Calculated properties

At the HISS level, Ga vacancy near the pseudomorphic In0.5Ga0.5As/InP(001) interface (d = 2.3 Å from interface 1 into In0.5Ga0.5As, NN: 4 As) (remark: one site in one model; the defect moves or rebonds away from this site; not converged with the cell's size; the same calculation in HSE06 missed its lab check) shows an effective correlation energy U for defect charge q = +2 of -0.71 eV, an effective correlation energy U for defect charge q = +1 of 1.17 eV, an effective correlation energy U for defect charge q = 0 of 0.13 eV, an effective correlation energy U for defect charge q = -1 of -0.81 eV and an effective correlation energy U for defect charge q = -2 of 0.54 eV. According to DFT-r2SCAN, an Al vacancy near the interface of SiO2 on the polar faces of Al0.25Ga0.75N (5.8 Å into the Al0.25Ga0.75N from interface 1, the metal face, (0001), of Al0.25Ga0.75N against SiO2, at a site bonded to 4 N) (remark: one site in one model; a broken-symmetry spin state; the same calculation in HSE06 missed its lab check) has an effective correlation energy U for defect charge q = 0 of 0.83 eV. According to DFT-HSE06, Al2O3/Al0.25Ga0.75N(0001) interface with a nearby nitrogen vacancy (6.1 Å deep in Al0.25Ga0.75N from interface 2, the N-polar (000-1) face of Al0.25Ga0.75N in contact with Al2O3, 4-fold Ga coordinated) (remark: one site in one model; this method missed its lab check) has an effective correlation energy U for defect charge q = +1 of 2.43 eV and an effective correlation energy U for defect charge q = 0 of -0.06 eV. At the DFT-r2SCAN level, interstitial H near the interface of ZrO2/SiO2 on Si(001) (1.3 Å into the amorphous SiO2 from interface 1, the upper (001) face of Si against SiO2, bonded to 1 O at charge +1, bonded to 1 Si at charge -1) (remark: one site in one model; its rebonding leaves an atom further out short of a bond; not converged with the cell's size; its depth differs with its charge; the same calculation in HSE06 missed its lab check) shows an effective correlation energy U for defect charge q = 0 of 0.23 eV. According to DFT-HSE06, C interstitial near the polar-face interfaces of SiO2 on 4H-SiC, model 3 (0.9 Å into the amorphous SiO2 from interface 1, the Si face, (0001), of 4H-SiC against SiO2, bonded to 1 C + 1 H at charge +2, bonded to 1 C + 1 H + 1 Si at charge -2) (remark: one site in one model; the defect moves or rebonds away from this site; this method missed its lab check) has an effective correlation energy U for defect charge q = +1 of 0.58 eV, an effective correlation energy U for defect charge q = 0 of 2.48 eV and an effective correlation energy U for defect charge q = -1 of 0.35 eV. According to TASK, interstitial O atom in the vicinity of the a-ZrO2/a-Al2O3 interface (depth of 5.3 Å in amorphous ZrO2 from interface 1, 3 Zr neighbor(s) in charge state +2, 3 Zr neighbor(s) in charge state -2) (remark: one site in one model; its depth differs with its charge; the same calculation in HSE06 missed its lab check) has an effective correlation energy U for defect charge q = 0 of 1.09 eV. At the TASK level, interstitial H near the interface of Al2O3 on In-terminated InP(001) (0.3 Å into the InP from interface 2, the lower cation-terminated (001) face of InP against Al2O3, bonded to 1 O at charge +1, bonded to 1 O at charge -1) (remark: one site in one model; includes a wider rearrangement of the stack; the H stays a proton, with its electrons on the stack's own atoms; not converged with the cell's size; the same calculation in HSE06 missed its lab check) shows an effective correlation energy U for defect charge q = 0 of 0.24 eV. According to TASK, an O-vacancy defect near the SiO2/Si0.25Ge0.75(001) interface, Si0.25Ge0.75 strain-free (at a depth of 2.9 Å in amorphous SiO2 from interface 2, 2-fold coordinated by Si) (remark: one site in one model; the same calculation in HSE06 missed its lab check) has an effective correlation energy U for defect charge q = +1 of -2.62 eV. According to TASK, an Al vacancy near the interface of pseudomorphic Al0.5Ga0.5N on GaN(0001) (3.5 Å into the Al0.5Ga0.5N from interface 2, the N face, (000-1), of GaN against Al0.5Ga0.5N, at a site bonded to 4 N) (remark: one site in one model; the defect moves or rebonds away from this site; not converged with the cell's size; the same calculation in HSE06 missed its lab check) has an effective correlation energy U for defect charge q = +3 of 1.06 eV. According to TASK, interstitial O near the interface of Al2O3 on cation-terminated In0.5Ga0.5As(001) (0.7 Å into the In0.5Ga0.5As from interface 2, the lower cation-terminated (001) face of In0.5Ga0.5As against Al2O3, bonded to 1 As + 1 In at charge +2, bonded to 1 Al + 1 Ga + 1 In at charge -2) (remark: one site in one model; includes a wider rearrangement of the stack; the defect moves or rebonds away from this site; not converged with the cell's size; its depth differs with its charge; the same calculation in HSE06 missed its lab check) has an effective correlation energy U for defect charge q = 0 of 1.16 eV. According to DFT-r2SCAN, O interstitial in low-density amorphous InGaZnO4 (5.24 g/cm³) (at a site where it rests at charge 0 as a peroxide ion, with O bonded to Ga at 1.93 Å, Zn at 2.25 Å, In at 2.48 Å, and O bonded to Zn at 2.11 Å, In at 2.15 Å, Zn at 2.38 Å) (remark: a learned potential made the glass; not checked against measurements, and a related check on crystals missed; a single hole may be bound too weakly; one site in one model; includes a lasting rearrangement of the glass; a lower form of another sort isn't counted) has a correlation energy U of -0.35 eV. At the DFT-r2SCAN level, H_i near the interface between amorphous SiO2 and β-Ga2O3(-201) (depth of 5.9 Å in amorphous SiO2 from interface 2, 1 O neighbor(s) in charge state +1, 1 Si neighbor(s) in charge state -1) (remark: one site in one model; includes a wider rearrangement of the stack; not converged with the cell's size; its depth differs with its charge; the same calculation in HSE06 missed its lab check) shows an effective correlation energy U for defect charge q = 0 of -3.31 eV. According to DFT-HSE06, a gallium vacancy near the interface of SiO2 with the two polar faces of GaN (5.9 Å deep in GaN from interface 1, the Ga-polar (0001) face of GaN in contact with SiO2, 4-fold N coordinated) (remark: one site in one model; the defect moves or rebonds away from this site; not converged with the cell's size; an unsure charge correction; a broken-symmetry spin state; this method missed its lab check) has an effective correlation energy U for defect charge q = +2 of 0.16 eV. At the DFT-r2SCAN level, N_O defect near the interface between amorphous HfO2 and the amorphous SiO2 beneath it (at a depth of 1.3 Å in amorphous HfO2 from interface 1, 3-fold coordinated by Hf) (remark: one site in one model; a nearby site is lower; a lower state of another sort isn't counted; includes a wider rearrangement of the stack; not converged with the cell's size; an unsure charge correction; the same calculation in HSE06 missed its lab check) shows an effective correlation energy U for defect charge q = +4 of -0.51 eV and an effective correlation energy U for defect charge q = +3 of -0.18 eV. According to DFT-HSE06, an As vacancy near the heterointerface of In0.5Al0.5As grown pseudomorphically on In0.5Ga0.5As(001) (in the In0.5Al0.5As, 2.2 Å away from interface 1, site bonded to 2 aluminum and 2 indium atoms) (remark: one site in one model; this method missed its lab check) has an effective correlation energy U for defect charge q = +2 of -0.56 eV, an effective correlation energy U for defect charge q = +1 of 1.43 eV and an effective correlation energy U for defect charge q = 0 of -0.17 eV. At the HISS level, Si interstitial near the SiO2/Si3N4 interface (depth 2.3 Å in amorphous Si3N4 measured from interface 1, bonds to 2 N in the +2 charge state and to 1 N and 3 Si in the -2 state) (remark: one site in one model; its rebonding leaves an atom further out short of a bond; not converged with the cell's size; the same calculation in HSE06 missed its lab check) shows an effective correlation energy U for defect charge q = +1 of 1.74 eV. According to DFT-r2SCAN, interstitial H atom in the vicinity of the a-Al2O3/a-Si3N4 interface (depth of 4.6 Å in amorphous Al2O3 from interface 1, 1 O neighbor(s) in charge state +1, 1 Al neighbor(s) in charge state -1) (remark: one site in one model; the H stays a proton, with its electrons on the stack's own atoms; its depth differs with its charge; the same calculation in HSE06 missed its lab check) has an effective correlation energy U for defect charge q = 0 of -2.86 eV. At the r2SCAN+rVV10 level, W on Hf's site near the interface of amorphous HfO2 on monolayer WSe2 (1.8 Å into the amorphous HfO2 from interface 1, at a site bonded to 5 O) (remark: one site in one model; includes a wider rearrangement of the stack; the same calculation in HSE06 missed its lab check) shows an effective correlation energy U for defect charge q = +1 of 0.90 eV. At the HISS level, a vacant Si site near the interface of Al2O3 on 4H-SiC(0001) (Si face ((0001)) of 4H-SiC in contact with Al2O3, interface 1, 0.8 Å in on the 4H-SiC side, 3 C + 1 O neighbours bonded) (remark: one site in one model; the defect moves or rebonds away from this site; includes a wider rearrangement of the stack; not converged with the cell's size; a broken-symmetry spin state; the same calculation in HSE06 missed its lab check) shows an effective correlation energy U for defect charge q = -2 of -1.00 eV. According to HISS, O_i close to the Si(001)–HfSiO4 boundary (d = 0.5 Å into Si, interface 2, lower Si (001)/HfSiO4, q = +2: bonded to 3 Si, q = -2: bonded to 2 Si) (remark: one site in one model; not converged with the cell's size; its depth differs with its charge; the same calculation in HSE06 missed its lab check) has an effective correlation energy U for defect charge q = +1 of -2.82 eV. According to DFT-HSE06, In_i near the amorphous SiO2/amorphous InGaZnO4 interface, model 2 (depth of 0.6 Å in amorphous SiO2 from interface 1, 6 O neighbor(s) in charge state +3, 6 O neighbor(s) in charge state +1) (remark: one site in one model; includes a wider rearrangement of the stack; not converged with the cell's size; this method missed its lab check) has an effective correlation energy U for defect charge q = +2 of -1.31 eV. At the DFT-HSE06 level, interstitial O atom in the vicinity of the a-Al2O3/a-InGaZnO4 interface (depth of 5.0 Å in amorphous Al2O3 from interface 2, 1 O neighbor(s) in charge state +2, 3 Al neighbor(s) in charge state -2) (remark: one site in one model; not converged with the cell's size; its depth differs with its charge; this method missed its lab check) shows an effective correlation energy U for defect charge q = +1 of -0.07 eV, an effective correlation energy U for defect charge q = 0 of 1.53 eV and an effective correlation energy U for defect charge q = -1 of -0.55 eV. According to DFT-r2SCAN, self-trapped holes (a peroxide at charge +2) in amorphous Ga-Zn oxide (Ga:Zn = 1:5) (on atoms within a few Å of an O site at the top of the valence band, originally bonded to Zn at 1.90 Å, Zn at 1.98 Å, Zn at 1.98 Å, Zn at 2.01 Å) (remark: a learned potential made the glass; not checked against measurements, and a related check on crystals missed; a single hole may be bound too weakly; one site in one model; includes a lasting rearrangement of the glass; the holes would rather be in the valence band) has a correlation energy U of -0.06 eV. According to DFT-r2SCAN, interstitial Si near the interface of SiO2 on Si(001) (model 3) (1.0 Å into the amorphous SiO2 from interface 1, bonded to 3 O at charge +2, bonded to 1 H + 3 Si at charge 0) (remark: one site in one model; includes a wider rearrangement of the stack; the defect moves or rebonds away from this site; the same calculation in HSE06 missed its lab check) has an effective correlation energy U for defect charge q = +1 of -0.78 eV.